Simulation summary

When cubic Ru (space group Fm-3m) (uniaxial strain εzz, z ⊥ (111), εxx = εyy = εxy = 0) is calculated with PBEsol (remark: past the first instability in r2SCAN), the Cauchy stress at 24% tensile strain is 55.6 GPa and the Cauchy stress at 27% tensile strain is 53.5 GPa.
When cubic NbN (space group Fm-3m) ([111] tensile test at a constant confining pressure of 4 GPa, other stresses relaxed, stress and strain measured from the hydrostatically compressed state) is calculated with RPBE (remark: in r2SCAN the structure is unstable, or nearly so, even before it's strained), the Cauchy stress at 45% tensile strain is 92.7 GPa, the Cauchy stress at 47.5% tensile strain is 94.0 GPa, the Cauchy stress at 50% tensile strain is 94.5 GPa, the Cauchy stress at 52.5% tensile strain is 94.6 GPa, the Cauchy stress at 55% tensile strain is 94.0 GPa and the Cauchy stress at 57.5% tensile strain is 92.8 GPa.
We ran RPBE on hexagonal TiB2 (space group P6/mmm) (AlB2-type, uniaxial tension along [0001], other stress components relaxed) (remark: past the first instability in r2SCAN) and found that its Cauchy stress at 27.5% tensile strain is 56.9 GPa, its Cauchy stress at 30% tensile strain is 57.8 GPa, its Cauchy stress at 32.5% tensile strain is 58.1 GPa, its Cauchy stress at 35% tensile strain is 57.8 GPa, its Cauchy stress at 37.5% tensile strain is 57.0 GPa and its Cauchy stress at 40% tensile strain is 55.9 GPa.
We ran r²SCAN on tetragonal TiAl (space group P4/mmm) (CuAu-type (L1_0) structure, tension along [001] under constant 2 GPa triaxial (hydrostatic) tension, other stress components relaxed, stress and strain taken from the hydrostatic reference) (remark: past the first instability in r2SCAN) and found that its Cauchy stress at 35% tensile strain is 28.7 GPa, its Cauchy stress at 37.5% tensile strain is 28.7 GPa, its Cauchy stress at 40% tensile strain is 28.4 GPa and its Cauchy stress at 42.5% tensile strain is 27.9 GPa.
When an ordered alloy with Cr on 1 of 16 Cu sites in Cu (space group Fm-3m) (neutral Cu15Cr cell of symmetry Im-3m, in tension along [110], other stresses relaxed) is calculated with r²SCAN, the Cauchy stress at 8.8% tensile strain is 4.85 GPa and the Cauchy stress at 10% tensile strain is 4.23 GPa.
We ran PBEsol on rhombohedral GeTe (space group R3m) (polar rhombohedral structure, uniaxial tension along [10-11], other stresses relaxed) and found that its Cauchy stress at 15% tensile strain is 3.25 GPa, its Cauchy stress at 17.5% tensile strain is 3.30 GPa, its Cauchy stress at 20% tensile strain is 3.32 GPa, its Cauchy stress at 22.5% tensile strain is 3.36 GPa, its Cauchy stress at 25% tensile strain is 3.36 GPa and its Cauchy stress at 27.5% tensile strain is 3.37 GPa.
When an ordered alloy with chlorine at a site fraction x = 1/8 on the nitrogen sublattice of TiN (space group Fm-3m) (neutral Ti8N7Cl cell of symmetry Fm-3m, in tension along [100], other stresses relaxed) is calculated with r²SCAN, the Cauchy stress at 15% tensile strain is 26.2 GPa, the Cauchy stress at 17.5% tensile strain is 26.3 GPa, the Cauchy stress at 20% tensile strain is 25.7 GPa and the Cauchy stress at 22.5% tensile strain is 25.0 GPa.
When cubic MgAl2O4 (space group Fd-3m) (spinel-type structure, tensile loading in the [111] direction, remaining stresses relaxed to zero) is calculated with r²SCAN, the Cauchy stress at 1% tensile strain is 3.70 GPa, the Cauchy stress at 2.5% tensile strain is 9.19 GPa, the Cauchy stress at 5% tensile strain is 18.0 GPa, the Cauchy stress at 7.5% tensile strain is 26.2 GPa, the Cauchy stress at 10% tensile strain is 33.9 GPa and the Cauchy stress at 12.5% tensile strain is 40.1 GPa.
We ran RPBE on TiAl3 (space group I4/mmm) (D022 structure, in tension along [100], other stresses relaxed) and found that its Cauchy stress at 12.8% tensile strain is 16.0 GPa, its Cauchy stress at 13.1% tensile strain is 16.0 GPa, its Cauchy stress at 13.4% tensile strain is 15.5 GPa, its Cauchy stress at 13.8% tensile strain is 9.12 GPa and its Cauchy stress at 15% tensile strain is 6.13 GPa.
We ran r²SCAN on LiF (space group Fm-3m) (in tension along [100], other stresses relaxed) and found that its Cauchy stress at 1% tensile strain is 1.15 GPa, its Cauchy stress at 2.5% tensile strain is 2.67 GPa, its Cauchy stress at 5% tensile strain is 4.55 GPa and its Cauchy stress at 7.5% tensile strain is 5.79 GPa.
We ran r²SCAN on NiAl (space group Pm-3m) (in tension along [221], other stresses relaxed) (remark: past the first instability in r2SCAN) and found that its Cauchy stress at 10% tensile strain is 19.7 GPa, its Cauchy stress at 12.5% tensile strain is 22.3 GPa, its Cauchy stress at 15% tensile strain is 24.0 GPa, its Cauchy stress at 17.5% tensile strain is 24.9 GPa, its Cauchy stress at 20% tensile strain is 25.2 GPa and its Cauchy stress at 22.5% tensile strain is 25.0 GPa.
When cubic GaSb (space group F-43m) ([100] tensile test at a constant confining pressure of 4 GPa, other stresses relaxed, stress and strain measured from the hydrostatically compressed state) is calculated with PBEsol, the Cauchy stress at 1% tensile strain is 0.62 GPa, the Cauchy stress at 2.5% tensile strain is 1.60 GPa, the Cauchy stress at 5% tensile strain is 3.33 GPa, the Cauchy stress at 7.5% tensile strain is 5.11 GPa, the Cauchy stress at 10% tensile strain is 6.87 GPa and the Cauchy stress at 12.5% tensile strain is 8.55 GPa.
When tetragonal TaAl3 (space group I4/mmm) (D022 structure, [111] tensile loading, all other stress components relaxed to zero) is calculated with PBEsol (remark: past the first instability in r2SCAN), the Cauchy stress at 15% tensile strain is 20.6 GPa, the Cauchy stress at 17.5% tensile strain is 21.1 GPa, the Cauchy stress at 20% tensile strain is 21.4 GPa, the Cauchy stress at 22.5% tensile strain is 21.7 GPa, the Cauchy stress at 25% tensile strain is 21.8 GPa and the Cauchy stress at 27.5% tensile strain is 21.5 GPa.
When tetragonal IrO2 (space group P42/mnm) (rutile type, tensile loading in the [001] direction, transverse and shear stresses relaxed) is calculated with RPBE (remark: past the first instability in r2SCAN), the Cauchy stress at 15% tensile strain is 48.3 GPa, the Cauchy stress at 17.5% tensile strain is 48.0 GPa and the Cauchy stress at 20% tensile strain is 45.9 GPa.
We ran r²SCAN on tetragonal NbAl3 (space group I4/mmm) (TiAl3-type (D022) structure, pulled in tension along [001] under a constant hydrostatic tension of 2 GPa, other stresses allowed to relax, stress and strain zeroed at the hydrostatic state) (remark: past the first instability in r2SCAN) and found that its Cauchy stress at 17.5% tensile strain is 28.7 GPa, its Cauchy stress at 20% tensile strain is 29.8 GPa, its Cauchy stress at 22.5% tensile strain is 30.4 GPa, its Cauchy stress at 25% tensile strain is 30.4 GPa, its Cauchy stress at 27.5% tensile strain is 30.0 GPa and its Cauchy stress at 30% tensile strain is 29.3 GPa.
When hexagonal BeO (space group P63mc) (wurtzite phase, under uniaxial tensile stress in the [2-1-10] direction) is calculated with RPBE, the Cauchy stress at 15% tensile strain is 34.7 GPa, the Cauchy stress at 17.5% tensile strain is 37.1 GPa and the Cauchy stress at 20% tensile strain is 38.7 GPa.